First-principles data

rev-vdW-DF2 on r2SCAN+rVV10 geometries gives one CO2 molecule in BPSG with an atomic ratio B:P:Si = 3:2:14 (modeled as Si$_{28}$B$_{6}$P$_{4}$O$_{75}$) (remark: not checked against measurements; the glass is a bond-switching model) a barrier to permeation (highest point of the easiest path through the glass, relative to the free gas, median over 5 cells) of 1.02 eV and a barrier to diffusion (highest point of the easiest path through the glass, relative to the lowest site, median over 5 cells) of 1.40 eV.
r2SCAN on r2SCAN+rVV10 geometries predicts that one CO2 molecule in Si$_{4}$O$_{5}$N$_{2}$ glass (at one cell's bottleneck, in a ring of 8 Si, 3 N and 5 O atoms, centred 1.88 Å from the nearest atom of the undisturbed glass, closest contact C to O 2.39 Å) (remark: not checked against measurements; a learned potential made the glass; for the intact gas, which may also react with the glass) has a barrier to permeation (highest point of the easiest path through the glass, relative to the free gas) of 1.40 eV and a barrier to diffusion (highest point of the easiest path through the glass, relative to the lowest site) of 1.36 eV.
PBE0-D3(BJ) on r2SCAN+rVV10 geometries predicts that one H2 molecule in InGaZnO$_{4}$ glass (at one cell's bottleneck, in a ring of 3 Ga, 1 In and 4 O atoms, centred 1.88 Å from the nearest atom of the undisturbed glass, closest contact H to O 1.95 Å) (remark: not checked against measurements; a learned potential made the glass; for the intact gas, which may also react with the glass) has a barrier to permeation (highest point of the easiest path through the glass, relative to the free gas) of 1.64 eV and a barrier to diffusion (highest point of the easiest path through the glass, relative to the lowest site) of 1.76 eV.
r2SCAN+rVV10 gives one Kr atom in ZrO$_{2}$ glass (at one cell's bottleneck, in a ring of 5 Zr and 5 O atoms, centred 1.68 Å from the nearest atom of the undisturbed glass, closest contact Kr to O 2.55 Å) (remark: not checked against measurements; a learned potential made the glass; bonds of the glass change; a lower path may be missing) a barrier to permeation (highest point of the easiest path through the glass, relative to the free gas) of 6.54 eV, a barrier to diffusion (highest point of the easiest path through the glass, relative to the lowest site) of 4.07 eV and a zero-point correction to the barrier to permeation of 0.03 eV.
PBE0-D3(BJ) on r2SCAN+rVV10 geometries predicts that one NO molecule in FSG (SiOF) with 7 at.% F (modeled as Si$_{36}$F$_{8}$O$_{68}$) (at one cell's bottleneck, in a ring of 7 Si and 7 O atoms, centred 2.09 Å from the nearest atom of the undisturbed glass, closest contact O to O 2.61 Å) (remark: not checked against measurements; the glass is a bond-switching model; the search can miss sites where the gas takes an electron or reacts) has a barrier to permeation (highest point of the easiest path through the glass, relative to the free gas) of 0.59 eV and a barrier to diffusion (highest point of the easiest path through the glass, relative to the lowest site) of 0.80 eV.
r2SCAN on r2SCAN+rVV10 geometries predicts that one H2 molecule in hydrogenated amorphous silicon, with 10% H (modelled as H12Si108) (at one cell's bottleneck, in a ring of 7 Si atoms, centred 1.97 Å from the nearest atom of the undisturbed glass, closest contact H to Si 1.94 Å) (remark: not checked against measurements; a learned potential made the glass; for the intact gas, which may also react with the glass) has a barrier to permeation (highest point of the easiest path through the glass, relative to the free gas) of 1.68 eV and a barrier to diffusion (highest point of the easiest path through the glass, relative to the lowest site) of 1.65 eV.
r2SCAN+rVV10 gives one NH3 molecule in OSG (SiCOH) with one methyl group per Si atom (modeled as Si$_{22}$C$_{22}$O$_{33}$H$_{66}$) (at one cell's bottleneck, centred 2.1 Å from the nearest atom of the undisturbed glass, closest contact H to H 2.14 Å) (remark: not checked against measurements; the glass is a bond-switching model; the gas only turns or shifts at the saddle; one of the path's saddles is unconfirmed, so the barrier may be too low; a lower path may be missing) a barrier to permeation (highest point of the easiest path through the glass, relative to the free gas) of -0.04 eV, a barrier to diffusion (highest point of the easiest path through the glass, relative to the lowest site) of 0.39 eV and a zero-point correction to the barrier to permeation of 0.07 eV.
rev-vdW-DF2 on r2SCAN+rVV10 geometries predicts that one Xe atom in low-k organosilicate glass (SiCOH) with a 1:3 CH3:Si ratio (Si$_{30}$C$_{10}$O$_{55}$H$_{30}$ supercell) (at one cell's bottleneck, centred 1.43 Å from the nearest atom of the undisturbed glass, closest contact Xe to H 2.93 Å) (remark: not checked against measurements; the glass is a bond-switching model; the top is approximate, as no saddle converged) has a barrier to permeation (highest point of the easiest path through the glass, relative to the free gas) of 0.24 eV and a barrier to diffusion (highest point of the easiest path through the glass, relative to the lowest site) of 0.46 eV.
r2SCAN on r2SCAN+rVV10 geometries gives one He atom in phosphorus-doped oxide (PSG) with 1 P per 8 Si (Si$_{32}$P$_{4}$O$_{74}$ cell) (at one cell's bottleneck, in a ring of 9 Si, 1 P and 10 O atoms, centred 2.21 Å from the nearest atom of the undisturbed glass, closest contact He to O 2.41 Å) (remark: not checked against measurements; the glass is a bond-switching model) a barrier to permeation (highest point of the easiest path through the glass, relative to the free gas) of 0.22 eV and a barrier to diffusion (highest point of the easiest path through the glass, relative to the lowest site) of 0.23 eV.
PBE0-D3(BJ) on r2SCAN+rVV10 geometries predicts that one N2 molecule in Si$_{2}$N$_{2}$O glass (at one cell's bottleneck, in a ring of 5 Si, 4 N and 1 O atoms, centred 1.04 Å from the nearest atom of the undisturbed glass, closest contact N to O 2.19 Å) (remark: not checked against measurements; a learned potential made the glass; for the intact gas, which may also react with the glass) has a barrier to permeation (highest point of the easiest path through the glass, relative to the free gas) of 6.37 eV and a barrier to diffusion (highest point of the easiest path through the glass, relative to the lowest site) of 6.14 eV.
rev-vdW-DF2 on r2SCAN+rVV10 geometries gives one H2O molecule in densified form of amorphous SiO$_{2}$ (at one cell's bottleneck, in a ring of 10 Si and 10 O atoms, centred 2.01 Å from the nearest atom of the undisturbed glass, closest contact H to O 1.87 Å) (remark: not checked against measurements; the glass is a bond-switching model; a lower path may be missing) a barrier to permeation (highest point of the easiest path through the glass, relative to the free gas) of 0.87 eV and a barrier to diffusion (highest point of the easiest path through the glass, relative to the lowest site) of 1.36 eV.
r2SCAN on r2SCAN+rVV10 geometries gives one He atom in porous OSG low-k dielectric (SiCOH) with Si:CH3 = 3:2 (represented by Si$_{27}$C$_{18}$O$_{45}$H$_{54}$) (at one cell's bottleneck, centred 2.95 Å from the nearest atom of the undisturbed glass, closest contact He to H 2.98 Å) (remark: not checked against measurements; the glass is a bond-switching model; the top is approximate, as no saddle converged) a barrier to permeation (highest point of the easiest path through the glass, relative to the free gas) of 0.00 eV and a barrier to diffusion (highest point of the easiest path through the glass, relative to the lowest site) of 0.00 eV.
r2SCAN+rVV10 gives one N2 molecule in amorphous HfSiO4 (at one cell's bottleneck, centred 1.55 Å from the nearest atom of the undisturbed glass, closest contact N to O 2.42 Å) (remark: not checked against measurements; a learned potential made the glass; bonds of the glass change; what the saddle joins is unconfirmed; the top is approximate, as no saddle converged) a barrier to permeation (highest point of the easiest path through the glass, relative to the free gas) of 1.83 eV, a barrier to diffusion (highest point of the easiest path through the glass, relative to the lowest site) of 1.86 eV and a zero-point correction to the barrier to permeation of 0.05 eV.
rev-vdW-DF2 on r2SCAN+rVV10 geometries gives one CO molecule in a-SiCN:H (39 at.% H, Si$_{36}$N$_{22}$C$_{28}$H$_{54}$) (at one cell's bottleneck, centred 2 Å from the nearest atom of the undisturbed glass, closest contact C to H 2.14 Å) (remark: not checked against measurements; the glass is a bond-switching model; for the intact gas, which may also react with the glass) a barrier to permeation (highest point of the easiest path through the glass, relative to the free gas) of 0.43 eV and a barrier to diffusion (highest point of the easiest path through the glass, relative to the lowest site) of 0.61 eV.
r2SCAN on r2SCAN+rVV10 geometries predicts that one H2 molecule in Si$_{42}$C$_{10}$O$_{64}$ model of amorphous silicon oxycarbide containing 9 at.% carbon and no hydrogen (at one cell's bottleneck, in a ring of 10 Si, 1 C and 9 O atoms, centred 2.33 Å from the nearest atom of the undisturbed glass, closest contact H to O 2.20 Å) (remark: not checked against measurements; the glass is a bond-switching model) has a barrier to permeation (highest point of the easiest path through the glass, relative to the free gas) of 0.22 eV and a barrier to diffusion (highest point of the easiest path through the glass, relative to the lowest site) of 0.26 eV.
r2SCAN+rVV10 predicts that one Cl2 molecule in amorphous SiOCN (hydrogen content 11 at.%, cell composition Si$_{40}$O$_{40}$N$_{18}$C$_{10}$H$_{14}$) (at one cell's bottleneck, in a ring of 11 Si, 1 C, 3 N and 7 O atoms, centred 2.12 Å from the nearest atom of the undisturbed glass, closest contact Cl to H 2.46 Å) (remark: not checked against measurements; the glass is a bond-switching model; for the intact gas, which may also react with the glass) has a barrier to permeation (highest point of the easiest path through the glass, relative to the free gas) of 0.28 eV, a barrier to diffusion (highest point of the easiest path through the glass, relative to the lowest site) of 0.94 eV and a zero-point correction to the barrier to permeation of 0.04 eV.